We ran PET-OMat-S+D3(BJ) (machine-learned potential) on trigonal Cd$_2$MgSeTe$_2$ in P3m1, no. 156 and found that its elastic modulus C$_{44}$ is 10.54 GPa, its Poisson's ratio (Hill) is 0.364, its longitudinal wave velocity of the polycrystalline aggregate is 3.396 km/s, its aggregate shear-wave velocity V$_S$ is 1.571 km/s and its Debye temperature Θ$_D$ from the average sound velocity is 166.1 K.